DFT results

tetragonal Cs2CrClBr5 (I4mm)
functional: vdW-DF-cx
N(E) within ~0.2 eV of EF: 1.051 states/eV per atom
spin polarisation near the Fermi level: 71.77 %
maximum local spin moment: 2.475 μ_B

monoclinic Pt2Sn3 (P21/m), (010)-plane biaxial strain: +3%
functional: PBEsol
N(E) within ~0.2 eV of EF: 0.352 states/eV per atom
E_strained − E_unstrained: 13.60 meV/atom
mean in-plane stress (negative in compression): 3.033 GPa

Ta3B2 (P4/mbm)
functional: r2SCAN
N(E) within ~0.2 eV of EF: 0.238 states/eV per atom

rhombohedral ordered Sn0.6Si0.4 (R-3m), external pressure of 1.5 GPa
functional: optPBE-vdW
N(E) within ~0.2 eV of EF: 0.056 states/eV per atom

MnFe6Ge (P-6m2)
functional: PBEsol
remark: doubtful: the cells may differ in a second way, such as a distortion that only some of them made, so their differences needn't come from the stated change
N(E) within ~0.2 eV of EF: 1.095 states/eV per atom

monoclinic SnZrSe2Te2 (Cm), (100)-plane biaxial strain: -3.6%
functional: r²SCAN+D3(BJ)
N(E) within ~0.2 eV of EF: 0.235 states/eV per atom
E_strained − E_unstrained: 25.99 meV/atom
mean in-plane stress (negative in compression): -4.093 GPa

rhombohedral Hf2Zr2C3O (R-3m), external pressure of 15 GPa
functional: optB88-vdW
N(E) within ~0.2 eV of EF: 0.289 states/eV per atom

YTi2N3 (I4/mmm)
functional: OFR2
N(E) within ~0.2 eV of EF: 0.407 states/eV per atom

cubic RhPtAgAl (F-43m), external pressure of 10 GPa
functional: HSE06
N(E) within ~0.2 eV of EF: 0.371 states/eV per atom
Fermi-surface average of vF: 6.774 10⁵ m/s

rhombohedral MgRhZn2O6 (R3), external pressure of 5 GPa
functional: MN15-L
N(E) within ~0.2 eV of EF: 0.681 states/eV per atom

tetragonal V5MnFe4 (P4/mmm)
functional: PBEsol
N(E) within ~0.2 eV of EF: 1.204 states/eV per atom
spin polarisation near the Fermi level: 55.72 %
maximum local spin moment: 0.940 μ_B
magneto-crystalline anisotropy energy per atom (positive values indicate an easy axis): 0.000 meV/atom
magnetocrystalline anisotropy constant K (K > 0 for an easy axis): 0.003 MJ/m³
mL (most magnetic element): 0.013 μ_B

Zr3Sn (Cmcm), on the lattice of Ti3Sn
functional: optPBE-vdW
N(E) within ~0.2 eV of EF: 0.614 states/eV per atom

orthorhombic Ag2In2GaSn3 (C222)
functional: HSEsol
remark: doubtful: it relaxed to a cell whose proportions differ from the given one's by over 8%
N(E) within ~0.2 eV of EF: 0.334 states/eV per atom

rhombohedral TaTiCo3Cu (R3m), uniaxial [0001] strain of +1.6%
functional: r²SCAN+SOC
N(E) within ~0.2 eV of EF: 1.215 states/eV per atom
E_strained − E_unstrained: 3.215 meV/atom
uniaxial stress (+ tensile, − compressive): 4.887 GPa

rhombohedral HfWTi3C5 (R3m), external pressure of 6 GPa
functional: PBEsol
N(E) within ~0.2 eV of EF: 0.253 states/eV per atom

tetragonal V2ZrCo3 (P4/mmm)
functional: HSE06
N(E) within ~0.2 eV of EF: 0.365 states/eV per atom
spin polarisation near the Fermi level: 24.90 %
maximum local spin moment: 1.820 μ_B

cubic TaPt (Pm-3m), lattice fixed to that of TaCo
functional: HSE06
N(E) within ~0.2 eV of EF: 0.893 states/eV per atom
Fermi-surface average of vF: 6.487 10⁵ m/s

hexagonal Au5Zn (P-62m), uniaxial [0001] strain of -1%
functional: optB88-vdW
N(E) within ~0.2 eV of EF: 0.275 states/eV per atom

Pt3Al (Pm-3m), +0.8% biaxial strain in the (110) plane
functional: LAK
N(E) within ~0.2 eV of EF: 0.693 states/eV per atom
Fermi-surface average of vF: 3.869 10⁵ m/s
E_strained − E_unstrained: 2.074 meV/atom
mean in-plane stress (negative in compression): 2.757 GPa

rhombohedral Ta5Cr2 (R-3m), (0001)-plane biaxial strain: -0.75%
functional: WC
N(E) within ~0.2 eV of EF: 1.085 states/eV per atom

tetragonal W3Ag2Ni (P4/mmm), lattice fixed to that of W3Ir2Ni
functional: PBEsol
N(E) within ~0.2 eV of EF: 0.955 states/eV per atom
Voigt–Reuss–Hill shear modulus: 95.02 GPa
polycrystalline Young's modulus (Hill): 257.7 GPa
C11: 388.7 GPa
C12: 221.0 GPa
C13: 271.5 GPa

orthorhombic HfGa2 (Cmcm)
functional: v2-sregTM
remark: doubtful
N(E) within ~0.2 eV of EF: 0.506 states/eV per atom

tetragonal Cr7Ga (I4/mmm)
functional: AM05
remark: doubtful
N(E) within ~0.2 eV of EF: 0.654 states/eV per atom
spin polarisation near the Fermi level: 3.58 %
maximum local spin moment: 1.053 μ_B

rhombohedral Zr2PbB (R-3m), lattice fixed to that of Zr2GaB
functional: PBEsol+SOC
N(E) within ~0.2 eV of EF: 0.376 states/eV per atom